Calculated properties

DFT (LDA) gives the calcium magnesium arsenide CaMg5As4 (P-3m1) ((10-10) in-plane biaxial strain of -3%) a total energy per atom referenced to zero strain of 13.32 meV/atom and a mean in-plane normal stress in the tension-positive convention of -3.466 GPa.
PET-OMat-S (machine-learned potential) gives the Nb-Mo-Pt compound Nb6MoPt (Pm-3) an E_form of -0.21 eV per atom.
PET-MAD-S 1.6 (machine-learned potential) gives the Nb-Ru-Sn compound Nb6RuSn (Pm-3) a VRH shear modulus G of 51.81 GPa, a Young's modulus E in the Hill approximation of 139.2 GPa, an elastic constant C11 of 243.6 GPa, an elastic constant C12 of 101.2 GPa, an elastic constant C44 of 41.77 GPa and a polycrystalline Poisson's ratio ν (Hill average) of 0.344.
DFT-HSE06 gives Sn2Ge3S2Te3 (Cm) (-0.5% uniaxial deformation along [100]) a calculated band gap of 0.80 eV.